First-principles data

When wolframite-type ScTaO₄(001) (5.1 Å film) is calculated with PBEsol, the specific surface energy is 1.32 J m⁻².